DFT results

* yttrium trichloride (YCl<sub>3</sub>), 2D slab, both in-plane lattice constants changed by +1.5%: PET-OMAD-S (machine-learned potential) (remark: without LO-TO splitting) highest optical phonon frequency at Γ 294 cm^-1
* Pt (Fm-3m): DFT-r2SCAN mean magnitude of the group velocity on the Fermi surface 4.293 10⁵ m/s
* Pt<sub>2</sub>EuSe<sub>3</sub> (P4<sub>1</sub>2<sub>1</sub>2): PBE+U formation energy from the elements -1.03 eV/atom
* Hf2V (P-3m1), at 1 GPa: DFT-r2SCAN density of electronic states g(E) within roughly 0.2 eV on either side of the Fermi level 0.878 states/eV per atom
* AgLi<sub>3</sub> (Fm-3m), +1.6% equibiaxial strain in (001): MACE-MPA-0 (machine-learned potential) atomic volume 17.2 A^3/atom
* W4N3 (I4/mmm): DFT-PBEsol (remark: doubtful: it includes the strain energy of another functional's geometry) formation energy from the elements -0.09 eV/atom
* FeB-type titanium monoboride: DFT-PBE density of electronic states g(E) within roughly 0.2 eV on either side of the Fermi level 0.493 states/eV per atom
* TaHf<sub>2</sub>C<sub>3</sub> (P-3m1): DFT-PBE density of electronic states g(E) within roughly 0.2 eV on either side of the Fermi level 0.222 states/eV per atom